1. α-quartz SiO2 (space group P3221), Ga on Si's site next to interstitial K, charge +1, spin 1/2, about C1 symmetry, nucleus: K with 8 O at 2.42 to 3.07 Å, part of the defect, 3.27 Å from the atom with the most spin: DD-PBE0 on HSE06 geometries (remark: HSE06, which gave the structure, may spread the hole too far; the isotropic part lacks core polarization) isotropic ³⁹K hyperfine coupling a -0.19 MHz, axial ³⁹K hyperfine coupling b (A∥ = a + 2b) 0.07 MHz